Computed values

Calculations on Si incorporated on the Sn sublattice in Rh<sub>7</sub>Sn [No. 225] (1 in 4) with r²SCAN+SOC yield a density of states within about 0.4 eV of the Fermi level of 1.030 states/eV per atom.
Calculations on Mo incorporated on the Ir sublattice (12-fold site) in Ir<sub>3</sub>Si [No. 140] (1 in 24) with HSE06 yield a density of states within about 0.4 eV of the Fermi level of 0.398 states/eV per atom.